Simulation summary

transition-state theory on optB88-vdW//r2SCAN+rVV10 (no better than guessing on published processes) gives the initial uptake of MoCl5 after the inhibitor butanal (100 Pa; a layer with a one-molecule gap in each cell wherever it stays) on adsorbate-free Mo(110) against model SiOCH (methylated a-SiO₂, 2.8 Si-bound CH₃ and 1.4 OH per square nanometre) (precursor pressure of 10 Pa) (remark: r2SCAN+rVV10 missed its lab check on sticking probabilities; first steps on ideal surfaces, not a film's selectivity; one patch of a glass that a learned potential made; the limits are for a further step that takes 1 s or no time; the slab may have a lower form; this approach missed its lab check on selectivity; uptake on Mo(110) is rough) a lower limit of log_10[R_uptake(Mo(110))/R_uptake(SiOCH)] at 250 °C of -0.5, a lower limit of log_10[R_uptake(Mo(110))/R_uptake(SiOCH)] at 400 °C of -1.2, a lower limit of log_10[R_uptake(Mo(110))/R_uptake(SiOCH)] at 550 °C of -2.1, an upper end of the range of log10(rate on Mo(110) / rate on SiOCH) for uptake at 250 °C of 2.3, an upper end of the range of log10(rate on Mo(110) / rate on SiOCH) for uptake at 400 °C of 2.9 and an upper end of the range of log10(rate on Mo(110) / rate on SiOCH) for uptake at 550 °C of 3.2.